Computed values

DFT-PBEsol predicts that MgYIn2O (space group P4/mmm) (remark: doubtful: the cell and its end members may not have kept one structure) has an energy of mixing from MgY3O and MgIn3O in the Pm-3m structure of -269.1 meV/atom.